DFT results

compound; system; functional; remark; result
hydroxylated α-Al2O3(0001) surface with 15.3 bridging OH groups per nm²; "surface O atom (bonded to H and 2 Al, and to Al of the adsorbate; donating 2 H bonds to O; 0.1 Å above the adsorbate-free surface's top heavy atom) beside intact adsorbed AlF3, coverage 0.73 per nm²"; r2SCAN+rVV10; -; "d_O-H 0.99 Å; distance from O to its nearest bonded Al neighbour 1.91 Å; longest O–Al bond length 2.15 Å; O(surface)-Al(adsorbate) bond distance 1.82 Å; minimum hydrogen–acceptor distance in hydrogen bonds donated to oxygen 1.98 Å"
fluorinated monoclinic HfO2(001), with 7.6 bridging F per nm²; "surface O atom (bonded to H and 2 Hf; 0.1 Å below the adsorbate-free surface's top heavy atom) beside reacted HF (split into F (on Hf) and H (on O)), coverage 0.95 per nm²"; r2SCAN+rVV10; "one of several forms of this termination; the surface is metastable, as it has a lower form; other products may be lower"; "d_O-H 0.97 Å; distance from O to its nearest bonded Hf neighbour 2.08 Å; longest O–Hf bond length 2.12 Å"
α-cristobalite SiO2(101) slab with single (Q3) silanols at a coverage of 4.9 nm⁻²; "surface O atom (bonded to H and Si, and to Sn of the adsorbate; 0.1 Å above the adsorbate-free surface's top heavy atom) beside intact adsorbed Sn(OMe)4, coverage 0.61 per nm²"; r2SCAN+rVV10; -; "d_O-H 0.97 Å; d_O-Si 1.66 Å; O(surface)-Sn(adsorbate) bond distance 2.30 Å"
non-crystalline InGaZnO4 carrying 6.9 OH per nm² of surface; "surface O atom (bonded to H, Zn and Ga; donating an H bond to O; 0.5 Å below the adsorbate-free surface's top heavy atom) beside reacted MeOH (split into CH3O (on Ga) and H (on O)), coverage 0.86 per nm²"; r2SCAN+rVV10; "one small patch, and a learned potential made the glass; the surface is metastable, as it has a lower form; other products may be lower"; "d_O-H 0.99 Å; d_O-Zn 1.91 Å; d_O-Ga 1.94 Å; H-to-acceptor separation in the H bond donated to oxygen 1.76 Å"
hydroxylated wurtzite ZnO(0001), with 5.6 bridging OH per nm²; "surface O atom (bonded to H and Zn, and to Zn of the adsorbate; donating an H bond to O; 0.5 Å above the adsorbate-free surface's top heavy atom) beside the adsorbed product of the step O-ZnEt* + H2O → O-Zn(OH)* + C2H6 (earlier: ZnEt2 binds at O-H and loses Et as C2H6), coverage 0.92 per nm²"; r2SCAN+rVV10; "the slab has an unscreened polarization field; the product may have lower forms"; "d_O-H 0.97 Å; d_O-Zn 2.00 Å; O(surface)-Zn(adsorbate) bond distance 1.92 Å; H-to-acceptor separation in the H bond donated to oxygen 1.91 Å"
clean (110) surface of NiAl; O atom (bonded to H and C, and to Al of the surface) of intact adsorbed HCOOH, coverage 1.08 per nm²; r2SCAN+rVV10; -; "d_O-H 0.97 Å; d_O-C 1.57 Å; bond length between adsorbate O and surface Al 1.89 Å; vertical position with respect to the top non-H surface atom prior to adsorption 1.9 Å"
clean (100) surface of MgO; "O atom (bonded to H and O, and to Mg of the surface; donating an H bond to O; one of 2 alike) of intact adsorbed H2O2, coverage 0.71 per nm²"; r2SCAN+rVV10; -; "d_O-H 1.02 Å; O-O bond distance 1.47 Å; bond length between adsorbate O and surface Mg 2.35 Å; H-to-acceptor separation in the H bond donated to oxygen 1.57 Å; vertical position with respect to the top non-H surface atom prior to adsorption 2.1 Å"
bare InP(110); O atom (bonded to H and C, and to In of the surface) of intact adsorbed EtOH, coverage 0.68 per nm²; r2SCAN+rVV10; -; "d_O-H 0.98 Å; d_O-C 1.45 Å; bond length between adsorbate O and surface In 2.31 Å; vertical position with respect to the top non-H surface atom prior to adsorption 1.1 Å"
Mo(110) surface with a 1/2 ML (2×1) oxygen overlayer in threefold sites; O atom (bonded to H, and to 3 Mo of the surface) of intact adsorbed OH, coverage 0.89 per nm²; r2SCAN+rVV10; -; "d_O-H 0.97 Å; length of the shortest bond from oxygen to surface molybdenum 2.10 Å; distance from O to the farthest surface Mo atom bonded to it 2.24 Å; vertical position with respect to the top non-H surface atom prior to adsorption 0.3 Å"
CoSi2(111) without adsorbates, its outer trilayer consisting of one Co plane between two Si planes; O atom (bonded to H and C) of intact adsorbed HCOOH, coverage 0.91 per nm²; r2SCAN+rVV10; at best metastable, as a reacted form is lower; "d_O-H 1.04 Å; d_O-C 1.28 Å; vertical position with respect to the top non-H surface atom prior to adsorption 2.6 Å"
OH-terminated m-ZrO2(001) (7.5 bridging OH nm⁻²); "surface O atom (bonded to H and 2 Zr, and to Mo of the adsorbate; 0.1 Å above the adsorbate-free surface's top heavy atom) beside the adsorbed product of the step O-H* + MoO2Cl2 → O-MoO2Cl* + HCl, coverage 0.93 per nm²"; r2SCAN+rVV10; the product may have lower forms; "d_O-H 0.96 Å; distance from O to its nearest bonded Zr neighbour 2.21 Å; longest O–Zr bond length 2.39 Å; O(surface)-Mo(adsorbate) bond distance 2.22 Å"
hydroxylated anatase TiO2(001) at a terminal OH coverage of 4.7 nm⁻²; "surface O atom (bonded to H and Ti, and to Ti of the adsorbate; 0.5 Å above the adsorbate-free surface's top heavy atom) beside the adsorbed product of the step O-TiCl3* + H2O → O-TiCl2(OH)* + HCl (earlier: TiCl4 binds at O-H and loses Cl as HCl), coverage 0.78 per nm²"; r2SCAN+rVV10; "the real surface's full reconstruction is left out; the product may have lower forms"; "d_O-H 0.96 Å; d_O-Ti 1.99 Å; O(surface)-Ti(adsorbate) bond distance 1.96 Å"
clean (110) surface of GaAs; "O atom (bonded to H and C; donating an H bond to O) of intact adsorbed acetylacetone (enol), coverage 0.74 per nm²"; r2SCAN+rVV10; -; "d_O-H 1.00 Å; d_O-C 1.31 Å; H-to-acceptor separation in the H bond donated to oxygen 1.64 Å; vertical position with respect to the top non-H surface atom prior to adsorption 2.2 Å"